Compound  Case  Functional  Density of states within about 0.2 eV of the Fermi level [states/eV per atom]
CoRh2Te4  slab model of the (001) surface, about 12 Å thick (on the ordered crystal's own axes), with S for the outermost Te  PBEsol  0.756